Q: What does r²SCAN+rVV10 give for BiNi2Te3 (space group No. 166)?
A: The colour CIELAB (L*) is 79, the colour CIELAB (a*) is -1, the colour CIELAB (b*) is 3 and the colour CIELAB (C*) is 3.

Task: estimate the r2SCAN meta-GGA result for La3PdPt3 (space group No. 44).
Answer: colour CIELAB (L*) 74, colour CIELAB (a*) -2, colour CIELAB (b*) -3 and colour CIELAB (C*) 4

Task: estimate the r2SCAN meta-GGA result for ZrNi2Sn2 (space group No. 129).
Answer: colour CIELAB (L*) 77, colour CIELAB (a*) -1, colour CIELAB (b*) -1 and colour CIELAB (C*) 1

Task: estimate the r2SCAN meta-GGA result for Y5Rh2Cu (space group No. 140).
Answer: colour CIELAB (L*) 78, colour CIELAB (a*) 1, colour CIELAB (b*) 3 and colour CIELAB (C*) 3

Q: What does r2SCAN meta-GGA give for Ca3SnN (space group No. 221)?
A: The colour CIELAB (L*) is 48, the colour CIELAB (a*) is -11, the colour CIELAB (b*) is -14 and the colour CIELAB (C*) is 18.

Q: What does r2SCAN meta-GGA give for Y6Pd5Pt (space group Cmmm)?
A: The colour CIELAB (L*) is 75, the colour CIELAB (a*) is 5, the colour CIELAB (b*) is 16 and the colour CIELAB (C*) is 17.

Task: estimate the r2SCAN meta-GGA result for Mg4Ir2B3 (space group No. 12).
Answer: colour CIELAB (L*) 66, colour CIELAB (a*) 5, colour CIELAB (b*) 3 and colour CIELAB (C*) 6

Q: What does r2SCAN meta-GGA give for MgPd2As (space group No. 63)?
A: The colour CIELAB (L*) is 76, the colour CIELAB (a*) is 3, the colour CIELAB (b*) is 6 and the colour CIELAB (C*) is 7.

Q: What does r2SCAN meta-GGA give for CoGaSn2Te (space group No. 123)?
A: The colour CIELAB (L*) is 82, the colour CIELAB (a*) is -1, the colour CIELAB (b*) is -4 and the colour CIELAB (C*) is 4.

Task: estimate the r2SCAN meta-GGA result for Mn2FeNi (space group No. 119).
Answer: colour CIELAB (L*) 79, colour CIELAB (a*) 0.00, colour CIELAB (b*) -4 and colour CIELAB (C*) 4

Task: estimate the r2SCAN meta-GGA result for Cu6SnGe (space group Pmm2).
Answer: colour CIELAB (L*) 79, colour CIELAB (a*) -3, colour CIELAB (b*) -4 and colour CIELAB (C*) 5

Task: estimate the r2SCAN meta-GGA result for La2Ir3AgSb4 (space group No. 115).
Answer: colour CIELAB (L*) 70, colour CIELAB (a*) -1, colour CIELAB (b*) -1 and colour CIELAB (C*) 1

Q: What does r2SCAN meta-GGA give for SmAu2Si2 (space group I4/mmm)?
A: The colour CIELAB (L*) is 76, the colour CIELAB (a*) is 0.00, the colour CIELAB (b*) is -1 and the colour CIELAB (C*) is 1.

Task: estimate the r2SCAN meta-GGA result for Zr2RhIr3Si4 (space group No. 115).
Answer: colour CIELAB (L*) 75, colour CIELAB (a*) -3, colour CIELAB (b*) 0.00 and colour CIELAB (C*) 3

Task: estimate the r2SCAN meta-GGA result for Zr2MoSi2 (space group P4/mbm).
Answer: colour CIELAB (L*) 77, colour CIELAB (a*) -2, colour CIELAB (b*) 3 and colour CIELAB (C*) 4

Q: What does r2SCAN meta-GGA give for W3Mo4Cr (space group P4/mmm)?
A: The colour CIELAB (L*) is 81, the colour CIELAB (a*) is -1, the colour CIELAB (b*) is 1 and the colour CIELAB (C*) is 1.

Task: estimate the r2SCAN meta-GGA result for Ti2TaRh3 (space group No. 123).
Answer: colour CIELAB (L*) 78, colour CIELAB (a*) 0.00, colour CIELAB (b*) 2 and colour CIELAB (C*) 2

Task: estimate the r2SCAN meta-GGA result for LiSi (space group No. 88).
Answer: colour CIELAB (L*) 77, colour CIELAB (a*) -1, colour CIELAB (b*) 1 and colour CIELAB (C*) 2

Q: What does r2SCAN meta-GGA give for La5PtZn2 (space group Pbam)?
A: The colour CIELAB (L*) is 84, the colour CIELAB (a*) is -3, the colour CIELAB (b*) is 6 and the colour CIELAB (C*) is 6.

Task: estimate the r2SCAN meta-GGA result for SrCaRu2Si2 (space group No. 99).
Answer: colour CIELAB (L*) 70, colour CIELAB (a*) -5, colour CIELAB (b*) 4 and colour CIELAB (C*) 6

Task: estimate the r²SCAN+rVV10 result for Y4ZrSb5 (space group I4/mmm).
Answer: colour CIELAB (L*) 69, colour CIELAB (a*) 0.00, colour CIELAB (b*) -2 and colour CIELAB (C*) 2

Q: What does r2SCAN meta-GGA give for IrAuSn4 (space group No. 123)?
A: The colour CIELAB (L*) is 81, the colour CIELAB (a*) is -3, the colour CIELAB (b*) is 7 and the colour CIELAB (C*) is 8.

Q: What does r2SCAN meta-GGA give for BaMg2Ga3 (space group No. 63)?
A: The colour CIELAB (L*) is 82, the colour CIELAB (a*) is -2, the colour CIELAB (b*) is -2 and the colour CIELAB (C*) is 2.

Q: What does r2SCAN meta-GGA give for NiCu3Au4 (space group Pmmm)?
A: The colour CIELAB (L*) is 85, the colour CIELAB (a*) is 1, the colour CIELAB (b*) is 8 and the colour CIELAB (C*) is 8.

Q: What does r2SCAN meta-GGA give for ZnGa8Al2 (space group No. 123)?
A: The colour CIELAB (L*) is 97, the colour CIELAB (a*) is 0.00, the colour CIELAB (b*) is 0.00 and the colour CIELAB (C*) is 0.00.

Task: estimate the r2SCAN meta-GGA result for ErFe2Si2 (space group No. 139).
Answer: colour CIELAB (L*) 73, colour CIELAB (a*) -1, colour CIELAB (b*) 7 and colour CIELAB (C*) 7

Q: What does r2SCAN meta-GGA give for Sc2VRu5Si2 (space group P4/mbm)?
A: The colour CIELAB (L*) is 79, the colour CIELAB (a*) is 1, the colour CIELAB (b*) is 0.00 and the colour CIELAB (C*) is 1.

Q: What does r2SCAN meta-GGA give for W2Pd3Pt (space group No. 25)?
A: The colour CIELAB (L*) is 80, the colour CIELAB (a*) is 2, the colour CIELAB (b*) is 0.00 and the colour CIELAB (C*) is 2.

Q: What does r2SCAN meta-GGA give for Ag2AuZn (space group I4/mmm)?
A: The colour CIELAB (L*) is 95, the colour CIELAB (a*) is -1, the colour CIELAB (b*) is 12 and the colour CIELAB (C*) is 12.

Task: estimate the r2SCAN meta-GGA result for Sr2CaAu4Al3 (space group No. 115).
Answer: colour CIELAB (L*) 85, colour CIELAB (a*) 1, colour CIELAB (b*) 5 and colour CIELAB (C*) 5

Task: estimate the r2SCAN meta-GGA result for Sc3Co2NiSn3 (space group No. 189).
Answer: colour CIELAB (L*) 78, colour CIELAB (a*) -1, colour CIELAB (b*) 4 and colour CIELAB (C*) 4

Task: estimate the r2SCAN meta-GGA result for Zr2CoRu (space group No. 123).
Answer: colour CIELAB (L*) 76, colour CIELAB (a*) -1, colour CIELAB (b*) -2 and colour CIELAB (C*) 2